Computed values

ReOsAl (#107)
functional: r2SCAN
volumetric mass density: 15.97 g cm⁻³
energy relative to the most stable decomposition products: 49 meV atom⁻¹
cohesive energy per atom: 6.72 eV atom⁻¹
density of states at the Fermi energy: 0.40 per eV per atom

Tb2MgNi6Al8Si (#65)
functional: PBEsol
volumetric mass density: 5.79 g cm⁻³
density of states at the Fermi energy: 0.36 per eV per atom

HfZr2O3 (P-62m)
functional: r2SCAN
volumetric mass density: 8.91 g cm⁻³
energy relative to the most stable decomposition products: 31 meV atom⁻¹
cohesive energy per atom: 7.24 eV atom⁻¹

Ta3Nb3Te8 (#174)
functional: optB88-vdW
volumetric mass density: 8.28 g cm⁻³
energy relative to the most stable decomposition products: 28 meV atom⁻¹
density of states at the Fermi energy: 0.50 per eV per atom

gallium vanadate (#19)
functional: r2SCAN
volumetric mass density: 3.02 g cm⁻³
energy relative to the most stable decomposition products: 36 meV atom⁻¹
cohesive energy per atom: 5.44 eV atom⁻¹

NaMgCl3 (#62)
functional: r2SCAN
volumetric mass density: 2.38 g cm⁻³
energy relative to the most stable decomposition products: 19 meV atom⁻¹
cohesive energy per atom: 3.46 eV atom⁻¹

In2SnTe3 (#139)
functional: r2SCAN+rVV10
volumetric mass density: 6.62 g cm⁻³
energy relative to the most stable decomposition products: 44 meV atom⁻¹
cohesive energy per atom: 3.03 eV atom⁻¹
density of states at the Fermi energy: 0.35 per eV per atom

Ti4N3 (#65)
functional: r2SCAN
volumetric mass density: 5.17 g cm⁻³
energy relative to the most stable decomposition products: 14 meV atom⁻¹
cohesive energy per atom: 6.48 eV atom⁻¹
density of states at the Fermi energy: 0.52 per eV per atom

Sc6Sb2TeI6 (#164)
functional: r2SCAN
volumetric mass density: 4.90 g cm⁻³
energy relative to the most stable decomposition products: 4 meV atom⁻¹
cohesive energy per atom: 3.90 eV atom⁻¹
density of states at the Fermi energy: 0.45 per eV per atom

BaCo2(PO4)2 (#148)
functional: r2SCAN+U
volumetric mass density: 4.66 g cm⁻³
energy relative to the most stable decomposition products: -23 meV atom⁻¹

MnCmO3 (#62)
functional: r2SCAN
volumetric mass density: 9.79 g cm⁻³
energy relative to the most stable decomposition products: -55 meV atom⁻¹
cohesive energy per atom: 5.99 eV atom⁻¹

Zr4TeS11 (#6)
functional: r2SCAN+rVV10
volumetric mass density: 4.06 g cm⁻³
energy relative to the most stable decomposition products: 27 meV atom⁻¹
cohesive energy per atom: 5.16 eV atom⁻¹